DFT results

We ran r2SCAN+rVV10 on an F atom (bonded to Si of the surface; F-surface Si 1.57 Å; one of 2 alike) of reacted ClF3 (split into Cl (on Si), 2 × F (on Si) and Cl2FSi (with Cl2Si from the slab, with no bond to the surface)) on Si(111):Cl with a single Cl on every topmost Si atom (coverage 0.87 per nm²) (remark: other products may be lower) and found that its height above the adsorbate-free surface's top heavy atom is 2.1 Å.

We ran r2SCAN+rVV10 on a Zr atom (in C9H17N2Zr; bonded to 2 N and 5 C, and to 2 O of the surface) of the adsorbed product of the step O-H* + ZrCp(NMe2)3 → O-Zr(C5H5)(NMe2)2* + HNMe2 on amorphous HfO2 with 6.7 OH per nm² (coverage 0.84 per nm²) (remark: one small patch, and a learned potential made the glass; the product may have lower forms) and found that its height above the adsorbate-free surface's top heavy atom is 0.5 Å.

When an F atom (bonded to C; F-C 1.34 Å; one of 2 alike) of intact adsorbed hexafluorobutadiene on bare Ge(100), with buckled dimers (p(2×2)) (coverage 0.78 per nm²) is calculated with r2SCAN+rVV10, the height above the adsorbate-free surface's top heavy atom is 1.5 Å.

When an F atom (bonded to Mo; F-Mo 1.83 Å; one of 2 alike) of intact adsorbed MoF6 on anatase TiO2(001) hydroxylated to 4.7 terminal OH groups/nm² (coverage 0.78 per nm²) is calculated with r2SCAN+rVV10 (remark: the real surface's full reconstruction is left out; at best metastable, as a reacted form is lower), the height above the adsorbate-free surface's top heavy atom is 2.1 Å.